Calculated properties

Q: What does PET-OMat-S+D3(BJ) (machine-learned potential) give for CsSrIrH6 (No. 216)?
A: The formation energy is -0.48 eV per atom.

Task: estimate the r²SCAN result for ordered Ga0.5Al0.5As0.5P0.25Sb0.25 (No. 3).
Answer: formation energy -0.45 eV per atom

Task: estimate the r2SCAN+D3(BJ)-ATM result for Ta5Nb3 (P4/mmm).
Answer: formation energy 0.01 eV per atom

Q: What does GGA-PBEsol give for AgHg2GaTe4 (No. 121)?
A: The formation energy is -0.18 eV per atom.

Q: What does GGA-PBEsol give for MgY2Rh (P4/mmm)?
A: The formation energy is -0.45 eV per atom.

Task: estimate the SevenNet-0 (machine-learned potential) result for Ta2VN3 (No. 38).
Answer: formation energy -0.97 eV per atom

Task: estimate the GGA-PBEsol result for TaVC2 (No. 59).
Answer: formation energy -0.56 eV per atom

Task: estimate the LDA result for HfMn4Zn (No. 216) (remark: doubtful: it includes the strain energy of another functional's geometry).
Answer: formation energy -0.10 eV per atom

Q: What does optB88-vdW give for Pt2PdSn (P4/mmm)?
A: The formation energy is -0.43 eV per atom.

Task: estimate the r2SCAN+SOC result for Sr3SbBr3 (Pm-3m).
Answer: formation energy -2.12 eV per atom

Q: What does LDA give for Ba3Sc2ZrO9 (No. 164) (remark: doubtful: it includes the strain energy of another functional's geometry)?
A: The formation energy is -3.37 eV per atom.

Q: What does vdW-DF2 give for ordered CsNa0.5Li0.5ZnSe2 (No. 21)?
A: The formation energy is -1.13 eV per atom.

Q: What does r2SCAN+D3(BJ) give for Ba3Ga2WO9 (No. 164)?
A: The formation energy is -2.72 eV per atom.

Q: What does HSE06+D3(BJ) give for AsS5F (No. 1)?
A: The formation energy is -0.46 eV per atom.

Task: estimate the HSE06 result for Re9C2N (No. 189).
Answer: formation energy -0.12 eV per atom

Task: estimate the GGA-PBEsol result for Mg5ZnO6 (No. 164).
Answer: formation energy -2.53 eV per atom